amorphous Al2O3 with 7.2 OH per nm², reaction WOCl4 → WOCl3* + Cl* (with one of the surface's O pulled off it and onto the W in the product's settled form), 1.11 nm² cell
functional: rev-vdW-DF2//r2SCAN+rVV10
remark: r2SCAN+rVV10 missed its lab check on barriers; a higher saddle may lie on the way; one patch of a glass that a learned potential made; other bonds change too; the slab has a lower form
TS energy relative to separated reactants: -0.85 eV

amorphous Si3N4 with 4.3×10¹⁴ cm⁻² NH2 and 4.3×10¹⁴ cm⁻² NH, reaction N-H* + Hf(MeCp)2Me(OMe) → N-Hf(MeCp)2Me* + MeOH (Hf(MeCp)2Me(OMe) = methoxo(methyl)bis(methylcyclopentadienyl)hafnium) at a full inhibitor layer of acetylacetone (enol) (bound by Hacac + NH2* → C5H7O2* + NH3; 3.4 per nm²), less one molecule per cell,, 1.16 nm² periodic slab model
functional: optB88-vdW//r2SCAN+rVV10
remark: not checked against measurements; a higher saddle may lie on the way; a spectator ligand has slipped on or left its metal; its edge-sharing tetrahedra may be unusually reactive; one patch of a glass that a learned potential made; the slab has a lower form
TS energy relative to separated reactants: 2.18 eV
surface reaction barrier starting from the adsorbed state: 3.38 eV
ΔETS, inhibited minus uninhibited surface, each at its best site: 2.41 eV

bare W(110) surface, reaction [C4H10O3P]H* + MoO2Cl2 → [C4H10O3P]MoOCl2(OH)* at a full inhibitor layer of butylphosphonic acid (bound by BuPO3H2 → PC4H10O3* + ½ H2; 5.4 per nm²), 1.48 nm² periodic slab model
functional: rev-vdW-DF2//r2SCAN+rVV10
remark: not checked against measurements
TS energy relative to separated reactants: 0.03 eV
energy of the adsorbed products relative to the separated reactants: -0.18 eV

hydrogenated a-SiC containing 42 atom % H (Si40C44H60 supercell), reaction Si-Si + H2O → Si-OH + H-Si of one molecule with one Si-Si bond, at one 2.39 Å bond picked for a low transition state, with the attacked Si bonded to 2 C and 2 Si, and the leaving Si to 1 H, 2 C and 1 Si at angles of 98°, 116° and 116° to the bond
functional: r2SCAN+rVV10
remark: barely checked against measurements; the glass is a bond-switching model; probably about 0.2 eV too low, to judge by coupled cluster on molecules
TS energy (relative to the isolated molecule and bare glass): 1.31 eV
activation energy relative to the molecule's lowest-energy state next to the bond: 1.50 eV

amorphous HfO2 with 6.7 OH/nm², reaction Hf(NEtMe)4 → HfC12H32N4(H)* (in which the surface's O-H bond parts, with what it took from the surface in brackets; Hf(NEtMe)4 = tetrakis(ethylmethylamido)hafnium) at a full inhibitor layer of aniline (bound by aniline + OH* → C6H6N* + H2O; 4.2 per nm²), 1.19 nm² periodic slab model
functional: r2SCAN+rVV10
remark: not checked against measurements; a surface atom is drawn up, over an unknown barrier; an unconfirmed saddle; one patch of a glass that a learned potential made
TS energy relative to separated reactants: 1.23 eV
ΔETS, inhibited minus uninhibited surface, each at its best site: 2.84 eV

bare Cu(111) surface, reaction C4H9S* + H2 → BuSH + H* at a full inhibitor layer of butanethiol (bound by BuSH → C4H9S* + ½ H2; 6.1 per nm²), 1.48 nm² periodic slab model
functional: RPBE//r2SCAN+rVV10
remark: r2SCAN+rVV10 missed its lab check on layers' densities and losses; a higher saddle may lie on the way
TS energy relative to separated reactants: 1.44 eV
largest Ea from a path minimum: 0.60 eV

amorphous TiO2 with 4.1 OH/nm², reaction O-[C3H9Si]* + MoCl5 → O-MoCl4* + [C3H9Si]Cl at a full inhibitor layer of (dimethylamino)trimethylsilane (bound by SiMe3(NMe2) + H* → SiC3H9* + C2H7N; 3.4 per nm²), 1.46 nm² periodic slab model
functional: r2SCAN+rVV10
remark: not checked against measurements; a surface atom is drawn up, over an unknown barrier; an unconfirmed saddle; one patch of a glass that a learned potential made; other bonds change too
TS energy relative to separated reactants: 0.28 eV
surface reaction barrier starting from the adsorbed state: 0.81 eV

low-cristobalite SiO2(101) with 4.9 single silanol groups per square nanometre, reaction O-Sn(NMe2)3* + OH → O-Sn(NMe2)2(NMeCH2)* + H2O (hydrogen abstraction by a radical; following O-H* + Sn(NMe2)4 → O-Sn(NMe2)3* + HNMe2; the grafted Sn is bonded to one O of the surface), 1.63 nm² simulation cell
functional: rev-vdW-DF2//r2SCAN+rVV10
remark: not checked against measurements; depends on whether the radical takes a hydrogen bond
transition state energy with respect to the isolated reactants: -1.65 eV
reverse activation energy from the adsorbed products: 0.25 eV

bare Ru(0001), reaction [C5H9O2]* + Ru(EtCp)2 → EtCp* + [C5H9O2]Ru(EtCp)* (Ru(EtCp)2 = bis(ethylcyclopentadienyl)ruthenium) at a full inhibitor layer of pivalic acid (bound by tBuCOOH → C5H9O2* + ½ H2; 3.8 per nm²), 1.57 nm² cell
functional: optB88-vdW//r2SCAN+rVV10
remark: not checked against measurements; from a constrained structure, not a true saddle
TS energy relative to separated reactants: 4.93 eV
surface reaction barrier starting from the adsorbed state: 5.78 eV

bare (100) face of TiN, reaction MoOCl4 → MoOCl3* + Cl* at a full inhibitor layer of butylphosphonic acid (bound by BuPO3H2 → PC4H10O3* + ½ H2; 5.6 per nm²), 1.78 nm² periodic slab model
functional: r2SCAN+rVV10
remark: not checked against measurements; a surface atom is drawn up, over an unknown barrier; from a constrained structure, not a true saddle; its electronic state is in doubt
TS energy relative to separated reactants: 4.55 eV
ΔETS, inhibited minus uninhibited surface, each at its best site: 10.00 eV

hybrid organosilica glass (SiCOH) with CH2 substituted for one in four bridging oxygens (simulation cell Si32C16O48H32), reaction Si-O + HCl → Si-Cl + H-O of one molecule with one Si-O bond, site selected for a low-energy activated complex, Si–O distance 1.63 Å, first shell of 2 O and 2 C for the attacked Si and 2 Si for the leaving O, Si–O–Si = 134°
functional: PBE0-D3(BJ) on r2SCAN+rVV10 geometries
remark: barely checked against measurements; the glass is a bond-switching model; probably about 0.2 eV too low, to judge by coupled cluster on molecules; the attacked bond doesn't fully break
TS energy (relative to the isolated molecule and bare glass): 0.83 eV
activation energy relative to the molecule's lowest-energy state next to the bond: 1.30 eV

hydrogenated amorphous silicon carbonitride (SiCN:H) with 39% H (modelled as Si36N22C28H54), reaction Si-CH3 + NH3 → Si-NH2 + CH4 of one molecule with one Si-CH3 bond, lowest found in a search over such bonds
functional: r2SCAN+rVV10
remark: barely checked against measurements; the glass is a bond-switching model; probably about 0.2 eV too low, to judge by coupled cluster on molecules
TS energy (relative to the isolated molecule and bare glass): 1.52 eV

OH-covered wurtzite ZnO(0001) with 5.6 bridging OH groups per nm², reaction OH* + aniline → NHPh* + H2O (surface group's replacement), 1.08 nm² simulation cell
functional: r2SCAN+rVV10
remark: not checked against measurements; the polar slab has an unscreened field; the product isn't quite the equation's
transition state energy with respect to the isolated reactants: -1.25 eV
reverse activation energy from the adsorbed products: 0.02 eV

bare Mo(110), reaction Mo(NMe2)4 → Mo(NMe2)3* + NMe2* (Mo(NMe2)4 = tetrakis(dimethylamido)molybdenum) at a full inhibitor layer of aniline (bound by aniline → C6H6N* + ½ H2; 2.6 per nm²), less one molecule per cell,, 1.54 nm² cell
functional: r2SCAN+rVV10
remark: not checked against measurements; an unconfirmed saddle
TS energy relative to separated reactants: 0.03 eV
ΔETS, inhibited minus uninhibited surface, each at its best site: 4.30 eV

fluorosilicate glass (SiOF) with 7 atomic percent fluorine (model composition Si36F8O68), reaction Si-F + NH3 → Si-NH2 + HF of one molecule with one Si-F bond, for one representative 1.58 Å bond, attacked Si with Si–F 1.58 Å and Si–O 1.61, 1.61 and 1.61 Å, leaving F bonded to 1 Si
functional: r2SCAN+rVV10
remark: barely checked against measurements; the glass is a bond-switching model; probably about 0.2 eV too low, to judge by coupled cluster on molecules
TS energy (relative to the isolated molecule and bare glass): 0.78 eV
activation energy relative to the molecule's lowest-energy state next to the bond: 1.33 eV

Si22C22O33H66 supercell representing low-k OSG (SiCOH) with one terminal methyl per Si, reaction Si-O + HBr → Si-Br + H-O of one molecule with one Si-O bond, at one 1.64 Å bond picked for a low transition state, with the attacked Si bonded to O at 1.61, O at 1.64, O at 1.64 and C at 1.84 Å, and the leaving O to 2 Si at an angle of 127° to the bond
functional: PBE0-D3(BJ) on r2SCAN+rVV10 geometries
remark: barely checked against measurements; the glass is a bond-switching model; probably about 0.2 eV too low, to judge by coupled cluster on molecules
TS energy (relative to the isolated molecule and bare glass): 0.86 eV
activation energy relative to the molecule's lowest-energy state next to the bond: 1.37 eV

bare Pt(111), reaction Hf(NMe2)4 → C8H23HfN4* + H* (by C-H scission; Hf(NMe2)4 = tetrakis(dimethylamido)hafnium) at a full inhibitor layer of 3-hexyne (bound by hexyne → C6H9* + ½ H2; 3.0 per nm²), 1.67 nm² cell
functional: optB88-vdW//r2SCAN+rVV10
remark: not checked against measurements
TS energy relative to separated reactants: 0.53 eV
surface reaction barrier starting from the adsorbed state: 1.49 eV
ΔETS, inhibited minus uninhibited surface, each at its best site: 3.44 eV